Task: estimate the rev-vdW-DF2 result for tetragonal Sc5CN4(001) surface (I4/m) (d_slab = 9.0 Å).
Answer: work function 4.36 eV

Q: What does rVV10 give for Ta2CrSe4Te2 (P3m1) (remark: not the ground state; doubtful)?
A: The lattice constant a is 3.503 Å and the lattice constant c is 20.48 Å.

Q: What does SevenNet-0 (machine-learned potential) give for O-site Cl (Cl_O) in tetragonal Y2BiO2 (I4/mmm) (site fraction 1/10)?
A: The substitution energy is 3.66 eV.

Q: What does r2SCAN meta-GGA give for a neutral Ni vacancy (site 2 of 2) in MgNi4O8 (R-3m) (26-atom cell)?
A: The mean outward shift of the defect site's first shell of neighbours is 0.057 Å and the largest shift of a host atom is 0.061 Å.

Task: estimate the HSE06 hybrid DFT result for triclinic W9Tl2Si16 (P1) (near configuration) (remark: doubtful: it includes the strain energy of another functional's geometry).
Answer: interaction energy of the pair (negative for attraction) -0.432 eV

Q: What does PET-OMat-S (machine-learned potential) give for hexagonal TiZnGa(11-20) surface (P-6m2) (d_slab = 16.7 Å)?
A: The surface energy is 1.30 J/m2.

Q: What does HSE06 hybrid DFT give for a slab cut parallel to the (100) plane of BaPd2Sb2 (thickness ~7 Å, Ni replacing the outermost Pd atoms) (remark: doubtful)?
A: The work function is 3.67 eV.

Q: What does DFT (PBEsol) give for a neutral S-site vacancy (V_S) in tetragonal HfGaS (P4/nmm) (supercell size: 48 atoms)?
A: The density of states within about 0.4 eV of the Fermi level is 0.372 states/eV per atom.

Q: What does HSE06 hybrid DFT give for orthorhombic BaCu2Ga5 (Immm)?
A: The density of states within about 0.2 eV of the Fermi level is 0.280 states/eV per atom.

Task: estimate the HSE06 hybrid DFT result for the (100) surface of Rb4GaI5 (I4) (11.2 Å film).
Answer: electron affinity 1.32 eV

Task: estimate the PBE0 result for Cs-site Sr (Sr_Cs) in cubic Cs2NaInH6 (Fm-3m) (site fraction 1/8) (remark: doubtful).
Answer: net spin moment of the cell 1 μB

Q: What does r2SCAN meta-GGA give for Hg substituting for In in CuAu-ordered CuInS2 (P-4m2) (1 in 8)?
A: The substitution energy is 1.48 eV.

Task: estimate the HSE06 hybrid DFT result for Ge-site W (W_Ge) in cristobalite-type germanium oxide (P41212) (site fraction 1/8).
Answer: theoretical widest gap near the Fermi level 3.655 eV, theoretical gap between filled and empty levels 1.286 eV, net spin moment of the cell 2 μB and largest spin moment on one atom 1.491 μB
Experiment gives undoped GeO2 (rutile, P42/mnm) a band gap of 4.68 eV.

Task: estimate the r2SCAN meta-GGA result for monoclinic MnSb4Se7 (C2/m) (remark: not the ground state).
Answer: largest spin moment on one atom 4.349 μB

Task: estimate the DFT (PBEsol) result for a neutral La-on-Mg antisite in MgLaCuGa (F-43m) (32-atom cell, from the pure elements) (remark: doubtful).
Answer: defect formation energy 0.78 eV

Task: estimate the r2SCAN meta-GGA result for Ta-site vanadium in cubic TaCoSi (F-43m) (site fraction 1/8).
Answer: lattice constant a 5.569 Å, mean distance from the doped site to its 4 nearest neighbours 2.361 Å and change in volume per atom -1.249 %

Task: estimate the DFT (PBEsol) result for a neutral Bi vacancy in LaBiO3 (R-3) (30-atom cell).
Answer: net spin moment of the cell 1 μB and largest spin moment on one atom 0.151 μB

Task: estimate the HSE06 hybrid DFT result for hexagonal Fe2Co3 (P-6m2).
Answer: density of states within about 0.4 eV of the Fermi level 0.455 states/eV per atom, spin polarisation near the Fermi level -52.40 % and largest spin moment on one atom 3.245 μB

Task: estimate the DFT (PBEsol) result for neutral B at an interstitial site (B_i) in tetragonal Co2AuSe4 (I41/amd) (vs. pure elements, 28 atoms/cell).
Answer: defect formation energy 1.39 eV

Q: What does HSE06 hybrid DFT give for neutral interstitial Cd (Cd_i) in orthorhombic Pb5CdS3Se3 (Pmm2) (vs. pure elements, 24 atoms/cell) (remark: doubtful: it includes the strain energy of another functional's geometry)?
A: The defect formation energy is 1.80 eV.

Task: estimate the HSE06 hybrid DFT result for rhombohedral Tl2MnSnCl6(11-20) surface (R-3) (d_slab = 11.1 Å) (remark: not the ground state).
Answer: net moment 0.50 μB/atom

Task: estimate the optB88-vdW result for O-site Br (Br_O) (next to 2 Sc and 1 Ta) in wolframite-type scandium orthotantalate (site fraction 1/16).
Answer: net spin moment of the cell 1 μB

Task: estimate the HISS result for hexagonal VRu3(10-10) surface (P63/mmc) (d_slab = 14.0 Å).
Answer: work function 4.58 eV

Q: What does HSE06 hybrid DFT give for a neutral Te vacancy (next to 3 Hg and 1 Zn) in HgZn2STe2 (P3m1) (24-atom cell, from the pure elements) (remark: doubtful: it includes the strain energy of another functional's geometry)?
A: The defect formation energy is 1.17 eV.

Q: What does DFT (PBEsol) give for trigonal Rh2Pt7 (P-31m)?
A: The volume is 14.7 Å³/atom.

Q: What does rev-vdW-DF2 give for a neutral Pd vacancy (14-fold site) in LaPd8Cu4 (C2/m) (26-atom cell)?
A: The density of states within about 0.4 eV of the Fermi level is 0.745 states/eV per atom.

Task: estimate the HSE06 hybrid DFT result for monoclinic Ge2STe(110) surface (P21/m) (d_slab = 6.6 Å).
Answer: theoretical smallest direct gap 1.714 eV

Task: estimate the optB88-vdW result for tetragonal La2IrRhB2N2(001) surface (P-4m2) (d_slab = 15.0 Å) (remark: doubtful: it includes the strain energy of another functional's geometry).
Answer: surface energy 1.20 J/m2

Q: What does r2SCAN meta-GGA give for monoclinic Ir3Cu4Al3(100) surface (P2/m) (d_slab = 5.6 Å)?
A: The density of states within about 0.2 eV of the Fermi level is 0.469 states/eV per atom.

Q: What does HSE03 give for Ta3Co6AsP5 (C2/m) (close pair) (remark: doubtful: it includes the strain energy of another functional's geometry)?
A: The interaction energy of the pair (negative for attraction) is -0.034 eV.

Q: What does MS-B86bl give for a neutral Sc-site vacancy (V_Sc) (6-fold site) in hexagonal Sc3GeN2 (P63/mmc) (vs. pure elements, 36 atoms/cell) (remark: doubtful: it includes the strain energy of another functional's geometry)?
A: The defect formation energy is 4.44 eV.

Q: What does PET-MAD-S 1.6 (machine-learned potential) give for a neutral Pd-site vacancy (V_Pd) in orthorhombic PdCuSn4 (Fmmm) (vs. pure elements, 24 atoms/cell)?
A: The defect formation energy is 1.51 eV.